DFT results

- ordered Ga₀.₂₅In₀.₇₅N (P4̄3m, #215), neutral Ga vacancy (V(Ga)), supercell size: 32 atoms: GGA-PBE total magnetization of the cell 3 μ_B, highest spin moment of any atom 0.471 μ_B